Calculations on L10 MnNi with DFT-PBEsol (remark: doubtful: it relaxed to a cell whose proportions differ from the given one's by over 8%) yield a density of states within about 0.4 eV of the Fermi energy of 1.074 states/eV per atom, a maximum zone-centre vibrational frequency of the computational cell of 272.1 cm-1 and a largest on-site spin moment of 2.708 μB.

With SCAN+rVV10, we obtain for rhombohedral sodium azide a calculated band gap Eg of 4.35 eV.

Calculations on LaPd2Sb2Sr [P-3m1] with DFT-HSE06 yield a C33 of 85.90 GPa, a C44 of 29.00 GPa, a Poisson's ratio (Hill) of 0.319, a longitudinal acoustic velocity (polycrystalline average) of 3.864 km s⁻¹, a polycrystalline shear wave velocity of 1.993 km s⁻¹ and a Debye temperature derived from elastic moduli of 223.2 K.

Calculations on CuVZr [Imma] with DFT-r2SCAN yield a crystal density of 7.186 g/cm3, an average nearest-neighbor distance ⟨dNN⟩ of 2.606 Å, a cell length a of 4.736 Å, a unit-cell parameter b of 5.307 Å, a length of lattice vector c of 7.565 Å and an avg. NN distance at the Cu site (12 neighbors) of 2.791 Å.